Calculated properties

| compound | space group | system | functional | remark | result |
|---|---|---|---|---|---|
| TaW3 | Immm, No. 71 | (100) biaxial strain, ε = +1.5% | WC | - | density of states within about 0.2 eV of the Fermi level 0.396 states/eV per atom; mean Fermi velocity 7.506 10⁵ m/s |
| cubic LaCoO3 | Pm-3m | - | HLE17 | - | density of states within about 0.2 eV of the Fermi level 0.901 states/eV per atom; spin polarisation near the Fermi level -80.79 % |
| VPd2Au | Cmcm, No. 63 | - | HSE06 | not the ground state | density of states within about 0.2 eV of the Fermi level 0.386 states/eV per atom; spin polarisation near the Fermi level 44.72 %; largest spin moment on one atom 2.376 μB |
| TiVSTe3 | P3m1, No. 156 | with the lattice vectors of TiTaSTe3 | rVV10 | - | density of states within about 0.2 eV of the Fermi level 0.662 states/eV per atom; spin polarisation near the Fermi level 50.92 %; largest spin moment on one atom 1.334 μB |
| Y2AuCd | Fm-3m | - | BLYP | - | density of states within about 0.2 eV of the Fermi level 0.815 states/eV per atom; mean Fermi velocity 3.863 10⁵ m/s |
| CdCuAs | I4_1md, No. 109 | with the lattice vectors of CaCuAs | r2SCAN-L | - | density of states within about 0.2 eV of the Fermi level 0.346 states/eV per atom |
| IrAl8 | I4/mmm, No. 139 | (110) biaxial strain, ε = -2.25% | rev-vdW-DF2 | - | density of states within about 0.2 eV of the Fermi level 0.416 states/eV per atom |
| Cu2SnP2 | P-3m1, No. 164 | - | r²SCAN | - | density of states within about 0.2 eV of the Fermi level 0.419 states/eV per atom |
| antiperovskite Sc3InN | Pm-3m, No. 221 | +1.5% strain along the [001] axis, no transverse cell relaxation | mBEEF | - | density of states within about 0.2 eV of the Fermi level 0.507 states/eV per atom; energy relative to the unstrained cell 2.194 meV/atom; uniaxial stress, positive in tension 3.251 GPa |
| PdCuIn2 | P-6m2, No. 187 | - | PBEsol | - | density of states within about 0.2 eV of the Fermi level 0.448 states/eV per atom |
| CdIn2HfO6 | P-6m2, No. 187 | - | mBEEF | - | density of states within about 0.2 eV of the Fermi level 0.100 states/eV per atom |
| Nb2TaMo | Fm-3m, No. 225 | - | HSEsol | - | density of states within about 0.2 eV of the Fermi level 0.865 states/eV per atom; mean Fermi velocity 7.430 10⁵ m/s |